DFT results

ZrNbRu2 intermetallic [No. 225], (110) facet, 9.0 Å thick by HSE06 hybrid DFT → calculated band gap 0.0 eV
rock-salt niobium carbide [No. 225], yttrium dopant on a niobium site, site fraction 1/27 by DFT-LDA → density of states within about 0.4 eV of the Fermi level 0.372 states/eV per atom